[r2SCAN] NbWC2 (Pmc21), 2 + 2 superlattice: average bond length from Nb to its 6 closest atoms = 2.266 Å
[r2SCAN] bismuth orthoniobate (P2/c, #13): average bond length from Nb to its 6 closest atoms = 2.021 Å